Relaxed structures from a DFT study of these cases:
- Ag in place of one Si atom in the top plane of the Si/Ti-terminated C54-TiSi2(131) surface; axes a < b < c
- Ag in place of one Si atom 0.5 Å below the Si/Ti-terminated C54-TiSi2(131) surface; axes a < b < c
- Ag in place of one Si atom 2.8 Å below the Si/Ti-terminated C54-TiSi2(131) surface; axes a < b < c
- Ag in place of one Si atom 4.6 Å below the Si/Ti-terminated C54-TiSi2(131) surface; axes a < b < c

They can include metastable forms, forms that only their symmetry keeps from distorting, and reference structures, such as a clean host or a free molecule. Many lattices were held, and may come from another functional. Learned potentials proposed many of the starting structures, and made any amorphous part.

A slab (1 Ag, 39 Si and 20 Ti atoms), relaxed in rev-vdW-DF2 with the first 18 atoms held:
60
Lattice="8.3057 0 0 -4.139 8.8658 0 0 0 23.3" pbc="T T F"
Si -1.577 3.965 5.5
Si 1.216 3.954 5.54
Ti 3.972 3.96 5.52
Ti -2.25 8.393 5.52
Si 0.507 8.398 5.5
Si 3.299 8.387 5.54
Si 0.493 1.588 6.075
Si 3.285 1.577 6.115
Ti 6.042 1.582 6.095
Ti -0.18 6.015 6.095
Si 2.576 6.021 6.075
Si 5.368 6.01 6.115
Ti -0.194 3.316 7.821
Si 2.562 3.321 7.801
Si 5.355 3.31 7.841
Si -0.868 7.743 7.841
Ti 1.889 7.749 7.821
Si 4.646 7.754 7.801
Si 4.608 0.956 8.328
Si -1.615 5.391 8.322
Ti 1.864 0.941 8.366
Si 7.422 0.933 8.386
Si 1.198 5.366 8.384
Ti 3.946 5.374 8.364
Si 1.183 2.661 10.135
Ti 3.945 2.677 10.102
Si 6.707 2.669 10.089
Ti -2.268 7.106 10.109
Si 0.485 7.106 10.096
Si 3.273 7.096 10.137
Si 0.469 0.294 10.677
Si 3.26 0.296 10.695
Ti 6.01 0.293 10.686
Ti -0.217 4.734 10.681
Si 2.54 4.743 10.668
Si 5.331 4.737 10.679
Ti -0.219 2.027 12.407
Si 2.528 2.04 12.368
Si 5.335 2.022 12.421
Ti 1.873 6.473 12.443
Si 4.631 6.486 12.393
Si -0.886 6.451 12.46
Si -1.63 4.065 12.941
Si 1.189 4.064 13.044
Ti 3.924 4.098 12.961
Ti -2.267 8.538 13.044
Si 0.451 8.527 12.968
Si 3.323 8.502 13.102
Si 6.576 1.454 14.636
Ti -2.295 5.793 14.634
Si 0.372 5.85 14.618
Si 1.152 1.448 14.694
Ti 3.933 1.452 14.652
Si 3.295 5.843 14.706
Ti -0.297 3.46 15.23
Si 2.511 3.544 15.234
Ti 1.824 7.89 15.222
Si 5.235 3.523 15.265
Si 4.601 7.897 15.35
Ag -1.001 7.946 15.826

A slab (1 Ag, 39 Si and 20 Ti atoms), relaxed in rev-vdW-DF2 with the first 18 atoms held:
60
Lattice="8.3057 0 0 -4.139 8.8658 0 0 0 23.3" pbc="T T F"
Si -1.577 3.965 5.5
Si 1.216 3.954 5.54
Ti 3.972 3.96 5.52
Ti -2.25 8.393 5.52
Si 0.507 8.398 5.5
Si 3.299 8.387 5.54
Si 0.493 1.588 6.075
Si 3.285 1.577 6.115
Ti 6.042 1.582 6.095
Ti -0.18 6.015 6.095
Si 2.576 6.021 6.075
Si 5.368 6.01 6.115
Ti -0.194 3.316 7.821
Si 2.562 3.321 7.801
Si 5.355 3.31 7.841
Si -0.868 7.743 7.841
Ti 1.889 7.749 7.821
Si 4.646 7.754 7.801
Si 4.61 0.957 8.332
Si -1.614 5.391 8.317
Ti 1.865 0.94 8.366
Si 7.424 0.932 8.387
Si 1.199 5.364 8.384
Ti 3.946 5.374 8.362
Si 1.189 2.659 10.141
Ti 3.943 2.673 10.118
Si 6.704 2.665 10.093
Ti -2.271 7.112 10.099
Si 0.487 7.106 10.095
Si 3.271 7.096 10.132
Si 0.464 0.303 10.672
Si 3.256 0.3 10.706
Ti 6.021 0.292 10.694
Ti -0.211 4.721 10.668
Si 2.537 4.74 10.666
Si 5.332 4.735 10.666
Ti -0.218 2.033 12.436
Si 2.501 2.038 12.446
Si -0.875 6.446 12.414
Si 4.642 6.462 12.385
Si 5.344 2.007 12.451
Ti 1.898 6.477 12.452
Si -1.648 4.07 12.898
Ti 3.92 4.091 12.95
Si 1.168 4.086 13.044
Ti -2.275 8.513 12.973
Si 0.448 8.517 12.953
Si 3.338 8.509 13.09
Ti -2.251 5.757 14.633
Si 0.364 5.936 14.625
Ti 3.935 1.375 14.672
Si 6.659 1.446 14.719
Si 3.302 5.771 14.769
Si 2.49 3.505 15.175
Ti -0.373 3.603 15.217
Ti 1.837 7.899 15.228
Ag 1.1 1.306 15.307
Si 5.214 3.481 15.275
Si 4.631 7.744 15.261
Si -1.094 7.976 15.333

A slab (1 Ag, 39 Si and 20 Ti atoms), relaxed in rev-vdW-DF2 with the first 18 atoms held:
60
Lattice="8.3057 0 0 -4.139 8.8658 0 0 0 23.3" pbc="T T F"
Si -1.577 3.965 5.5
Si 1.216 3.954 5.54
Ti 3.972 3.96 5.52
Ti -2.25 8.393 5.52
Si 0.507 8.398 5.5
Si 3.299 8.387 5.54
Si 0.493 1.588 6.075
Si 3.285 1.577 6.115
Ti 6.042 1.582 6.095
Ti -0.18 6.015 6.095
Si 2.576 6.021 6.075
Si 5.368 6.01 6.115
Ti -0.194 3.316 7.821
Si 2.562 3.321 7.801
Si 5.355 3.31 7.841
Si -0.868 7.743 7.841
Ti 1.889 7.749 7.821
Si 4.646 7.754 7.801
Si 4.609 0.957 8.327
Si -1.619 5.386 8.329
Ti 1.866 0.947 8.363
Si 7.425 0.937 8.397
Si 1.198 5.362 8.379
Ti 3.947 5.367 8.36
Si 1.185 2.672 10.136
Ti 3.934 2.692 10.081
Si 6.677 2.663 10.144
Ti -2.266 7.113 10.112
Si 0.483 7.086 10.095
Si 3.287 7.076 10.123
Ti 6.035 0.229 10.635
Si 0.465 0.321 10.658
Si 3.278 0.311 10.712
Ti -0.219 4.732 10.687
Si 2.547 4.742 10.683
Si 5.338 4.729 10.73
Si 2.607 2.077 12.402
Si -0.895 6.482 12.447
Ti 1.867 6.478 12.442
Si 4.626 6.532 12.4
Ti -0.155 2.058 12.454
Ag 5.353 2.057 12.484
Si -1.586 4.181 12.969
Si 0.42 8.501 12.979
Si 3.246 8.54 13.024
Ti -2.31 8.575 12.974
Si 1.209 4.098 13.087
Ti 3.869 4.233 13.07
Si 1.204 1.431 14.729
Ti 3.885 1.408 14.738
Si 6.604 1.44 14.716
Ti -2.323 5.877 14.675
Si 0.34 5.911 14.691
Si 3.221 5.934 14.759
Ti -0.266 3.481 15.244
Si 5.319 3.51 15.195
Si 2.457 3.522 15.312
Ti 1.775 7.928 15.266
Si -3.706 7.99 15.255
Si -0.999 7.957 15.301

A slab (1 Ag, 39 Si and 20 Ti atoms), relaxed in rev-vdW-DF2 with the first 18 atoms held:
60
Lattice="8.3057 0 0 -4.139 8.8658 0 0 0 23.3" pbc="T T F"
Si -1.577 3.965 5.5
Si 1.216 3.954 5.54
Ti 3.972 3.96 5.52
Ti -2.25 8.393 5.52
Si 0.507 8.398 5.5
Si 3.299 8.387 5.54
Si 0.493 1.588 6.075
Si 3.285 1.577 6.115
Ti 6.042 1.582 6.095
Ti -0.18 6.015 6.095
Si 2.576 6.021 6.075
Si 5.368 6.01 6.115
Ti -0.194 3.316 7.821
Si 2.562 3.321 7.801
Si 5.355 3.31 7.841
Si -0.868 7.743 7.841
Ti 1.889 7.749 7.821
Si 4.646 7.754 7.801
Si 4.609 0.958 8.341
Si -1.618 5.382 8.321
Ti 1.869 0.942 8.351
Si 7.412 0.94 8.396
Si 1.209 5.365 8.374
Ti 3.95 5.373 8.357
Si 1.222 2.675 10.109
Si 6.699 2.671 10.148
Ti -2.28 7.102 10.093
Si 0.479 7.118 10.079
Si 3.259 7.105 10.12
Ti 3.984 2.664 10.162
Si 0.478 0.299 10.632
Si 3.271 0.296 10.725
Ti 6.014 0.297 10.729
Ti -0.205 4.738 10.666
Si 2.57 4.743 10.673
Si 5.339 4.73 10.714
Ti -0.082 2.052 12.342
Si 2.62 2.018 12.448
Si -0.948 6.461 12.417
Ti 1.807 6.477 12.402
Si 4.559 6.486 12.357
Si -1.605 4.126 12.842
Si 1.181 4.105 13.001
Ti -2.368 8.534 12.965
Si 0.277 8.522 12.979
Si 3.243 8.525 13.012
Ti 3.904 4.121 13.054
Ag 5.72 1.829 13.223
Ti -2.419 5.775 14.627
Si 0.999 1.382 14.72
Si 0.269 5.846 14.705
Si 3.12 5.877 14.682
Ti 3.682 1.32 14.908
Ti -0.493 3.429 15.088
Ti 1.664 7.944 15.139
Si 2.327 3.508 15.202
Si 4.476 7.93 15.217
Si -1.108 7.823 15.3
Si 5.091 3.45 15.412
Si 6.349 1.458 15.792

A slab (1 Ag, 39 Si and 20 Ti atoms), relaxed in rev-vdW-DF2 with the first 18 atoms held:
60
Lattice="8.3057 0 0 -4.139 8.8658 0 0 0 23.3" pbc="T T F"
Si -1.577 3.965 5.5
Si 1.216 3.954 5.54
Ti 3.972 3.96 5.52
Ti -2.25 8.393 5.52
Si 0.507 8.398 5.5
Si 3.299 8.387 5.54
Si 0.493 1.588 6.075
Si 3.285 1.577 6.115
Ti 6.042 1.582 6.095
Ti -0.18 6.015 6.095
Si 2.576 6.021 6.075
Si 5.368 6.01 6.115
Ti -0.194 3.316 7.821
Si 2.562 3.321 7.801
Si 5.355 3.31 7.841
Si -0.868 7.743 7.841
Ti 1.889 7.749 7.821
Si 4.646 7.754 7.801
Si 4.622 0.94 8.318
Ti 3.921 5.385 8.317
Ti 1.872 0.937 8.394
Si 7.417 0.932 8.4
Si -1.642 5.373 8.394
Si 1.191 5.37 8.395
Ti 3.911 2.603 10.076
Si 1.185 2.676 10.145
Si 6.721 2.652 10.095
Si 0.477 7.112 10.095
Si 3.283 7.094 10.147
Ti -2.262 7.211 10.107
Si 0.446 0.34 10.706
Si 3.263 0.305 10.728
Ti 6.004 0.292 10.711
Ti -0.169 4.732 10.714
Si 2.616 4.74 10.707
Ag 5.319 4.738 10.763
Si 2.535 2.08 12.4
Si -0.943 6.468 12.448
Ti 1.833 6.494 12.447
Ti -0.226 2.058 12.479
Si 5.326 2.053 12.452
Si 4.573 6.534 12.467
Si -1.661 4.098 12.991
Si 0.418 8.541 12.988
Ti -2.312 8.583 12.997
Si 1.193 4.094 13.096
Ti 3.889 4.12 13.138
Si 3.247 8.531 13.079
Si 1.19 1.425 14.746
Ti 3.912 1.433 14.699
Si 6.562 1.461 14.697
Ti -2.327 5.847 14.699
Si 0.322 5.905 14.688
Si 3.219 5.916 14.761
Ti -0.28 3.478 15.288
Si 2.437 3.529 15.311
Ti 1.757 7.927 15.275
Si -3.71 7.977 15.284
Si -1.008 7.972 15.306
Si 5.299 3.516 15.362
